First-principles data

formula  case  method  remark  result
antiparallel bilayer of ZrSe2 on GaSe with its upper layer shifted 5/6 of the cell's long diagonal from AbbA AcB stacking  sites lettered from the bottom, anions in capitals, strained to a common lattice, AbbA BaC is at 1/3  r²SCAN+rVV10  not checked against measurements  stacking energy relative to AbbA BaC 34.72 meV per unit cell; perpendicular distance between facing atomic planes of neighbouring layers 3.533 Å; potential step (top vacuum minus bottom vacuum) -125.0 mV
AbbA CbA-stacked antiparallel heterobilayer of PtSe2 on GaSe  atomic planes listed from the bottom, A/B/C for anions, layers strained to share one in-plane unit cell  rev-vdW-DF2  not checked against measurements; sensitive to the choice of valence shells  stacking energy relative to AbbA BaC -9.10 meV per unit cell; perpendicular distance between facing atomic planes of neighbouring layers 2.972 Å